Calculated properties

With GGA-PBE, we obtain for Mg3SnO4 (space group Cmmm) a calculated density of 4.574 g cm⁻³, a mean nearest-neighbor separation of 2.189 Å, a lattice parameter a of 6.495 Å, a lattice parameter b of 9.059 Å, a cell length c of 3.154 Å and an average Sn-site bond length (6 nearest neighbors) of 2.421 Å.
Calculations on ordered GeS0.5Te0.5 (space group Cm) (biaxially strained by +2% in the (001) plane, cell otherwise fixed) with SevenNet-0 (machine-learned potential) yield an energy relative to the unstrained structure of 3.918 meV per atom and an average in-plane normal stress (+ tensile, − compressive) of 1.105 GPa.
Calculations on B2 lithium auride with GGA-PBEsol yield a volume of 14.3 Å³ per atom.
With HSE03, we obtain for a 2D sheet of CdPbO2 (ε_biax = -2% in plane) (remark: doubtful) an electron affinity (EA) of 2.46 eV.